Computed values

With PBEsol, we obtain for a single Hf adatom on the W(211) surface an adatom–W bond length (shortest) at the lowest-barrier diffusion transition state of 2.62 angstrom, a Δz from the clean surface's topmost atom, at the saddle point of the hop with the lowest activation energy of 1.34 angstrom, an atoms-in-molecules (AIM) charge at the saddle point of the minimum-barrier hop of 0.78 e and an adatom spin moment magnitude (Hirshfeld) at the lowest-barrier hopping saddle point of 0.00 μB.